Calculated properties

* AlCu2Ti3 in P4/mmm, Ag dopant on a Cu site (Ag(Cu)), sublattice concentration 1/8: DFT-PBEsol energy of substitution 0.41 eV
* In3AlSe6 in Cm, Zr substituting for In (4-fold site), 1 in 12: PET-OMat-S (machine-learned potential) (remark: doubtful: it includes the strain energy of another functional's geometry) energy of substitution -2.02 eV
* CrTa2B6 in P6/mmm, P dopant on a B site (P(B)) (site 1 of 2), sublattice concentration 1/24: DFT (r2SCAN) energy of substitution 4.63 eV
* Al7AgLa2 in P4mm, Zn dopant on an Al site (Zn(Al)) (site 4 of 5), sublattice concentration 1/28: DFT-PBEsol energy of substitution -0.18 eV
* layered NbLiO2, Ga dopant on a Nb site (Ga(Nb)), sublattice concentration 1/8: DFT (LDA) energy of substitution 5.02 eV
* PbAt2 in C2/m, Te dopant on an At site (Te(At)), sublattice concentration 1/24: hybrid DFT (HSE06) (remark: doubtful: it includes the strain energy of another functional's geometry) energy of substitution 2.22 eV
* Al6Ge5 in R-3c, Mg dopant on a Ge site (Mg(Ge)) (4-fold site), sublattice concentration 1/20: hybrid DFT (HSE06) energy of substitution 2.03 eV
* SnBa5Ge2 in Fmmm, Rb dopant on a Ba site (Rb(Ba)) (14-fold site), sublattice concentration 1/20: PET-MAD-S 1.6 (machine-learned potential) energy of substitution 0.73 eV
* Zr10Si7 in P-31m, Sn dopant on a Si site (Sn(Si)) (6-fold site), sublattice concentration 1/21: MACE-MPA-0 (machine-learned potential) energy of substitution 1.98 eV
* hcp Ru in P63/mmc, As substituting for Ru, 1 in 36: hybrid DFT (HSE06) energy of substitution 0.49 eV
* MoPd6Al in P4/mmm, Ta substituting for Mo, 1 in 4: DFT-PBEsol energy of substitution -2.01 eV
* kesterite SnZnCu2Se4, Ru dopant on a Sn site (Ru(Sn)), sublattice concentration 1/4: hybrid DFT (HSE06) (remark: doubtful: it includes the strain energy of another functional's geometry) energy of substitution 1.68 eV
* Al4Ni2Co in R-3m, Au dopant on a Ni site (Au(Ni)), sublattice concentration 1/8: SevenNet-l3i5 (machine-learned potential) energy of substitution 0.88 eV
* Mo5Nb4 in P-3m1, Ti dopant on a Nb site (Ti(Nb)) (next to 8 Mo and 6 Nb), sublattice concentration 1/16: DFT (r2SCAN) energy of substitution -0.01 eV
* Y5La3S8 in R-3m, Se dopant on a S site (Se(S)) (next to 2 La and 4 Y), sublattice concentration 1/16: hybrid DFT (HSE06) energy of substitution 0.43 eV
* MnSe in Pmm2, Cr dopant on a Mn site (Cr(Mn)) (7-fold site), sublattice concentration 1/12: DFT (r2SCAN) energy of substitution 0.58 eV